When wurtzite GaN doped with 8.33% Gd on the cation sites ((0001) film, εxx = εyy = -2%, single SQS cell (Ga44Gd4N48)) is calculated with r2SCAN+rVV10 (remark: not checked against measurements), the electromechanical coupling factor kt² is 1.3 %. We ran r2SCAN+rVV10 on wurtzite GaN co-doped with Mg (8.33% of cation sites) and Si (8.33% of cation sites) (no applied stress, one SQS realization with cell contents Ga40Mg4Si4N48) (remark: not checked against measurements) and found that its electromechanical coupling factor kt² is 1.8 %. We ran LDA on wurtzite-phase Al0.83Sc0.17N in which 4.17% vacancies on the cation sublattice are compensated by 4.17% vacancies on the nitrogen sublattice (no applied stress, one SQS realization with cell contents Al38Sc8N46) (remark: the same calculation in r2SCAN+rVV10 missed its lab check) and found that its electromechanical coupling factor kt² is 19.8 %. We ran r2SCAN+rVV10 on wurtzite GaN co-doped with Ca (8.33% of cation sites) and Zr (8.33% of cation sites) ((0001) film, εxx = εyy = +2%, single SQS cell (Ga40Ca4Zr4N48)) (remark: not checked against measurements) and found that its electromechanical coupling factor kt² is 7.0 %. We ran r2SCAN+rVV10 on wurtzite AlN co-doped with Ga (4.17% of cation sites) and Lu (4.17% of cation sites) (no applied stress, one SQS realization with cell contents Al44Ga2Lu2N48) (remark: this method missed its lab check) and found that its electromechanical coupling factor kt² is 7.2 %. We ran PBEsol on wurtzite GaN co-doped with Li (4.17% of cation sites) and Hf (8.33% of cation sites) (no applied stress, one SQS realization with cell contents Ga42Hf4Li2N48) (remark: not checked against measurements) and found that its electromechanical coupling factor kt² is 2.8 %. We ran LDA on wurtzite Ga0.75Sc0.25N doped with 16.7% B on the cation sites (no applied stress, one SQS realization with cell contents Ga28Sc12B8N48) (remark: not checked against measurements) and found that its electromechanical coupling factor kt² is 6.4 %. We ran r²SCAN on wurtzite AlN co-doped with Ca (25% of cation sites) and Hf (25% of cation sites) (no applied stress, one SQS realization with cell contents Al24Ca12Hf12N48) (remark: the same calculation in r2SCAN+rVV10 missed its lab check) and found that its electromechanical coupling factor kt² is 22.7 %. When wurtzite AlN with an In cation site fraction of 16.7% and every dopant column along c fully occupied (relaxed lattice, Al40In8N48 simulation cell) is calculated with PBEsol (remark: the same calculation in r2SCAN+rVV10 missed its lab check), the electromechanical coupling factor kt² is 6.3 %. When wurtzite ZnO co-doped with Li (8.33% of cation sites) and Al (8.33% of cation sites) (no applied stress, one SQS realization with cell contents Zn40Li4Al4O48) is calculated with HSE06 (remark: not checked against measurements), the electromechanical coupling factor kt² is 6.3 %. When wurtzite GaN doped with 33.3% In on the cation sites ((0001) film, εxx = εyy = +2%, single SQS cell (Ga32In16N48)) is calculated with LDA (remark: not checked against measurements), the electromechanical coupling factor kt² is 4.5 %. When wurtzite GaN with Mg on 16.7% of the cation sites and Zr on 16.7% of the cation sites ((0001) film at +2% biaxial strain, one quasi-random Ga32Mg8Zr8N48 cell) is calculated with r2SCAN+rVV10 (remark: not checked against measurements), the electromechanical coupling factor kt² is 17.8 %. We ran r2SCAN+rVV10 on wurtzite AlN with Ge on 12.5% of the cation sites and compensating vacancies on 4.17% of the cation sites (stress-free, one quasi-random Al40Ge6N48 cell) (remark: this method missed its lab check) and found that its electromechanical coupling factor kt² is 6.5 %. When wurtzite AlN doped with 33.3% Y on the cation sites ((0001) film, εxx = εyy = +3%, single SQS cell (Al32Y16N48)) is calculated with r2SCAN+rVV10 (remark: this method missed its lab check), the electromechanical coupling factor kt² is 19.3 %. We ran r2SCAN+rVV10 on wurtzite GaN co-doped with Zn (4.17% of cation sites) and Ge (4.17% of cation sites) (no applied stress, one SQS realization with cell contents Ga44Zn2Ge2N48) (remark: not checked against measurements) and found that its electromechanical coupling factor kt² is 1.6 %. We ran LDA on wurtzite AlN co-doped with Zn (8.33% of cation sites) and Ti (8.33% of cation sites) ((0001) film, εxx = εyy = -2%, single SQS cell (Al40Zn4Ti4N48)) (remark: the same calculation in r2SCAN+rVV10 missed its lab check) and found that its electromechanical coupling factor kt² is 5.2 %.